Calculated properties

HSE06 gives ordered Cs$_{0.5}$Rb$_{1.5}$S (space group P$\bar{4}$m2, No. 115) a calculated minimum direct band gap of 2.885 eV and a hole effective mass (harmonic mean over directions) of 2.260 m0.
r2SCAN+D3(BJ) predicts that C$_3$H$_5$I$_5$NNb (space group Pna2$_1$, No. 33) (remark: without LO-TO splitting) has a highest Γ-point phonon frequency of 3131 cm^-1.
MVS predicts that ordered Sr$_{0.5}$Ca$_{0.5}$SO$_4$ (space group R$\bar{3}$, No. 148) (uniaxial strain ∥ [0001]: +1.6%, transverse dimensions constant) has a hole effective mass (harmonic mean over directions) of 2.842 m0.
MACE-MPA-0 (machine-learned potential) predicts that Co$_2$Ni$_4$Pd (space group I4mm, No. 107) (remark: without LO-TO splitting) has a highest Γ-point phonon frequency of 253 cm^-1.
AM05 gives AlGa$_3$N$_3$P (space group Imm2, No. 44) (42% unlike-species pairs, Cm ordering) (remark: doubtful: it includes the strain energy of another functional's geometry) an E$_{form}$ of -0.53 eV atom⁻¹.
LDA predicts that SSe$_3$SiSn$_2$ (space group Cm, No. 8) (39% unlike-species pairs, Cm ordering) (remark: doubtful: it includes the strain energy of another functional's geometry) has a ΔE relative to the Cm ordered structure (56% unlike pairs) of 5.683 meV/atom.
PBEsol predicts that Pt$_6$SnTa (space group P4/mmm, No. 123) has a V/N of 15.8 Å3/atom.
MACE-MPA-0 (machine-learned potential) predicts that NaO$_{12}$Pb$_4$Ta$_3$ (space group Im$\bar{3}$m, No. 229) has a lowest zone-center optical phonon frequency (negative if imaginary) of -206.9 cm^-1.
PBEsol gives Au$_4$MnTe$_4$ (space group I$\bar{4}$2m, No. 121) a bulk modulus of 60 GPa.
r2SCAN predicts that ordered PbS$_{0.125}$Se$_{0.875}$ (space group P$\bar{6}$m2, No. 187) has a hole effective mass (harmonic mean over directions) of 0.266 m0.
r2SCAN predicts that Ca$_2$LaPdPt$_2$Sn$_3$ (space group Amm2, No. 38) has a lowest zone-center optical phonon frequency (negative if imaginary) of 68.27 cm^-1.
vdW-DF-C09 predicts that MgCdCl2 (space group C2/m) (remark: doubtful: the gap is so narrow that the bands may be inverted) has a hole effective mass (harmonic mean over directions) of 0.317 m0.
AM05 predicts that Ag$_5$Mn (space group Cmmm, No. 65) has a net magnetic moment μ of 0.72 μB/atom.
LDA predicts that GeTeS4 (space group P2/m) (on the lattice of SnTeS4) has a calculated band gap E$_g$ of 0.00 eV.
rSCAN predicts that Cu$_4$NbRh (space group F$\bar{4}$3m, No. 216) (remark: doubtful: it includes the strain energy of another functional's geometry) has an E$_{form}$ of -0.13 eV atom⁻¹.
HSE06 predicts that 1T-CrS$_2$ has a net magnetic moment μ of 0.72 μB/atom.